Compound, System, Theory, Remark, Result
regular Si-Si bond with added H near the interface of SiO2 on Si(001), 0.2 Å from interface 2 on the amorphous SiO2 side, r²SCAN, one site in one model; shallow levels aren't counted; the passivant doesn't stay bonded at the defect; the defect moves or rebonds away from this site, charge state of lowest formation energy with E_F at the silicon valence band edge 1 e; defect charge state with the Fermi level at the Si conduction band edge -1 e
β-Si3N4(0001) with 6.0 Si-H and 6.0 NH per nm², "band of the bend of NH bonded to two Si (mixed with the antisymmetric Si-N stretch of NH bonded to two Si; 9 modes per cell), computational cell 1.5 nm² in area", rev-vdW-DF2, not checked against measurements, infrared band strength per cell for out-of-plane polarisation 150 km/mol
CH2OH adsorbed on Rh(111) already carrying 6.0 CO adsorbates per square nanometre, slab area 1.01 × 10⁻¹⁴ cm² per cell, r2SCAN+rVV10//rev-vdW-DF2, the same calculation in rev-vdW-DF2 missed its lab check on clean surfaces; the slab's lower magnetic state isn't used, "energy of formation from CH4(g), H2O(g) and H2(g) 0.56 eV; ΔΔE_ads vs. clean surface (positive = weaker binding) -0.31 eV"
reaction IrCp(CO)2(g) + 12 H2O(g) → Ir(s) + 7 CO2(g) + 29/2 H2(g), -, r2SCAN+rVV10//rev-vdW-DF2, "this method missed its lab check, putting depositions too far uphill", reaction energy from total electronic energies 4.65 eV; Gibbs free energy of reaction at 200 °C and 1 bar partial pressure of each gas -1.90 eV; Gibbs free energy of reaction at 300 °C and 1 bar partial pressure of each gas -2.75 eV; Gibbs free energy of reaction at 400 °C and 1 bar partial pressure of each gas -3.63 eV
Al vacancy on Al/Cu-terminated D513 Cu2Al3(10-10), "most stable termination, unreconstructed", r2SCAN + transition-state theory with r2SCAN vibrations, this method missed its lab check on pure metals' adatoms; its lowest form is Cu vacancy plus Cu on Al's site; a lower form of the defect may exist; this ideal face wouldn't be stable in equilibrium, "log10 of the defect diffusivity perpendicular to [010] in cm²/s at 300 °C -18.0; log₁₀ δD (surface mass transport, cm³/s, 100 °C, across [010], stoichiometric) -41.4; log₁₀ δD (surface mass transport, cm³/s, 300 °C, across [010], stoichiometric) -29.8; log₁₀ δD (surface mass transport, cm³/s, 400 °C, across [010], stoichiometric) -26.6"
amorphous 1:3:6 indium-gallium-zinc oxide, "O vacancy (charge +1; the missing O was bonded to 1 Ga and 3 Zn; nearest metals Zn at 1.8 Å, Zn at 2.1 Å, Zn at 2.3 Å, Ga at 2.7 Å and Zn at 2.9 Å)", HSE06, not checked against measurements; a learned potential made the glass, E(q) − [E(q+1) + E(q−1)]/2 (positive means charge state q is never stable) 0.34 eV
the gas-phase reaction Ta(NEt)(OEt)3 → Ta(NEt)(OEt)2 + OEt, -, a collision-limit estimate on CCSD(T)//PBE0-D3(BJ), not checked against measurements, log10 of an upper bound on the high-pressure rate constant in s⁻¹ at 200 °C -32.2; log10 of an upper bound on the high-pressure rate constant in s⁻¹ at 300 °C -22.9; log10 of an upper bound on the high-pressure rate constant in s⁻¹ at 400 °C -16.4
gaseous SeH(SMe), name: hydrido(methanethiolato)selenium, ωB97M-V//ωB97X-D3(BJ), -, S 3p character of the vertically ionized orbital 71 %; Se 4p character of the vertically ionized orbital 17 %; H 1s character of the vertically ionized orbital 8 %; RMS radius of the orbital vacated by vertical ionization 1.7 Å
monoanion [Pb(HO2)3]⁻ in water solution, "distorted trigonal pyramidal, singlet, ligand bound by 3 O, protonated at O ×3; ligand, in any protonation state: peroxide", B3LYP-D4/C-PCM with no outer waters, -, d(O–H) of the most positively charged hydrogen 1.005 Å; ZPVE 130.6 kJ mol⁻¹; CN(Pb) 3
P at the Σ11 [1-10] symmetric tilt grain boundary with (113) boundary plane in fcc Cu, GB solute coverage = 1.18 atoms nm⁻², RPBE, the same calculation in r2SCAN missed its lab check, "segregation energy at the most stable site, relative to the most stable site in bulk Cu (negative = bound) -0.20 eV"
Si, "As interstitial defect, spin magnetic moments of 0 and 1 μB in charge states +1 and 0, respectively", HSE06, one vibration describes it poorly; such values missed their lab check, "Huang–Rhys factor for lattice relaxation after the charge-state change 0 → +1, evaluated in charge state +1 22; effective harmonic phonon energy of the q = +1 potential energy curve in the +1/0 configuration coordinate diagram 14 meV; Huang–Rhys factor for lattice relaxation after the charge-state change +1 → 0, evaluated in charge state 0 24; effective harmonic phonon energy of the q = 0 potential energy curve in the +1/0 configuration coordinate diagram 13 meV; PL FWHM (0 K, electron capture, initial charge +1) 0.07 eV; luminescence band width at 0 K for capture of a hole by the defect with charge 0 0.07 eV"
amorphous InGaZnO4 surface at a coverage of 6.9 OH per nm², "Zr atom (in C11H24N3Zr; bonded to 3 N and 5 C, and to O of the surface) of reacted ZrCp(NMe2)3 (turned into C11H24N3Zr (with H from the slab, on Ga and O)), coverage = 0.86/nm2", r2SCAN on r2SCAN+rVV10 geometries, "one small patch, and a learned potential made the glass; the surface is metastable, as it has a lower form; other products may be lower", "ground-state QTAIM charge of Zr 2.35 e; final-state partial charge on Zr from Bader analysis, including the charge of the core hole 2.23 e; increase in the adsorbate's Bader electron population with the core hole (an overestimate of the charge transfer) 0.21"
bare C54 TiSi2(001) surface, "reaction Mo(MeCp)(CO)2(NO) → O* + C8H7MoNO2* (Mo(MeCp)(CO)2(NO) = dicarbonyl(methylcyclopentadienyl)(nitrosyl)molybdenum), cell footprint 1.57 nm², gas pressure set to 10 Pa", transition-state theory on r2SCAN+rVV10, this method missed its lab check on sticking probabilities; other bonds change too; the slab has a lower form, log10(k_−1/s⁻¹) for the reverse step at 250 °C -14.5; log10 of the reactive uptake coefficient at 250 °C 0.0
bare RuAl (110) substrate, "C atom (bonded to 3 H and N, and to Ru of the surface; one of 4 alike) of intact adsorbed Ta(NMe2)5, coverage = 1.00/nm2", r2SCAN on r2SCAN+rVV10 geometries, "at best metastable, as a reacted form is lower", "ground-state QTAIM charge of C 0.25 e; final-state partial charge on C from Bader analysis, including the charge of the core hole -0.80 e; increase in the adsorbate's Bader electron population with the core hole (an overestimate of the charge transfer) 0.62; max–min spread in initial-state C 1s chemical shifts among like atoms 0.17 eV"
bcc Nb Σ11[1-10](332) symmetric tilt GB, -, r²SCAN, not checked against measurements, ideal work of separation 3.89 J m-2
AlN, "O-O pair (O(N)–O(N)), charge 0, atom: O with 3 Al at 1.82 to 1.86 Å, part of the defect", r2SCAN ΔSCF, such values missed their lab check, O 1s core-level shift with respect to O_N in the +1 charge state -1.55 eV; initial-state O 1s binding-energy shift with respect to the O_N defect with charge +1 -1.71 eV; core-hole screening contribution to the O 1s binding-energy shift with respect to substitutional O_N with charge +1 0.16 eV
CH3N(C)CH2CH2NCH2* → CH3N(C)CH2CH2NCH* + H* on Al/Ni-terminated NiAl(110), -, harmonic transition-state theory on RPBE//rev-vdW-DF2, -, "log10 of the forward rate constant in s⁻¹ at 200 °C 7.7; log10 of the forward rate constant in s⁻¹ at 300 °C 8.7; log10 of the forward rate constant in s⁻¹ at 400 °C 9.4; lg(k_rev/s⁻¹) at 300 °C, site-normalised, unit coverages 7.5"
the aqueous cleavage of the Si-O bond of Si(OH)3-OSi(OH)3 (a cluster model of SiO2) by water (helped by F⁻), "3 further explicit waters, etchant at 1 mol/L, associative path", ωB97M-V/C-PCM//B3LYP-D4, this method missed its lab check, "reactant-complex free energy at 25 °C, referenced to the free reactants -14.5 kJ mol⁻¹; ΔG_IM relative to the sum of the isolated reactants (adduct intermediate, T = 25 °C) 51.4 kJ mol⁻¹; G(TS2) − G(separated reactants) for Si–O bond breaking with H transfer at 25 °C 50.6 kJ mol⁻¹; free energy of the product complex with respect to the isolated reactants at 25 °C -8.1 kJ mol⁻¹"
In dangling bond (backed by two As and one O) with Si in place of the In near the interface of HfO2 on In-terminated InAs(001), "d = 0.2 Å into InAs, measured from interface 1 (HfO2 on the upper, cation-terminated (001) face of InAs)", HSE06, one site in one model, "M_tot (spin) for charge state 0 0.00 μ_B; nearest-neighbor distance of the Si atom, to O, charge state 0 1.752 Å; intrinsic atomic orbital (IAO) partial charge of Si in charge state 0 0.69 e"
gaseous B(CH2Ph)Cl2⁺, "doublet, cation of: (benzyl)dichloroborane", ωB97X-D3(BJ), -, unpaired spin population on each chlorine from Hirshfeld analysis 0.01
Se-for-N substitution in a suspended h-BN monolayer, -, rev-vdW-DF2, the conduction band edge is a weakly bound state; such values missed their lab check, (0/1+) charge transition level below the CBM 2.16 eV; (1-/0) charge transition level below the CBM 0.72 eV
Al(C2H5)3Cl* + TiCl3* → Al(C2H5)2Cl* + Ti(C2H5)Cl3* on Al3Ti(110) (Al termination), -, rev-vdW-DF2, this method missed its lab check, "E_TS − E_IS, with the reactants adsorbed separately as the initial state 0.30 eV"
step NH3* + Cl* → NH2* + HCl* on Mo(110) with a preadsorbed Cl coverage of 5.3 nm⁻², slab area 1.12 × 10⁻¹⁴ cm² per cell, harmonic transition-state theory on optB88-vdW//rev-vdW-DF2, "the same calculation in rev-vdW-DF2 missed its lab check on clean surfaces' barriers; the layer rearranges into a higher form than its reference, and a lower one may exist; a lower minimum lies just before the saddle", "200 °C forward rate constant per site at unit coverages, log10(k/s⁻¹) -2.6; 300 °C forward rate constant per site at unit coverages, log10(k/s⁻¹) 0.0; 400 °C forward rate constant per site at unit coverages, log10(k/s⁻¹) 1.9"
gas-phase reaction HfF4 → HfF3 + F, -, a collision-limit estimate on r2SCAN-D4//PBE0-D3(BJ) with Lindemann falloff, not checked against measurements, decadic logarithm of the maximum rate coefficient in s⁻¹ at 300 °C in 100 Pa of N2 -42.9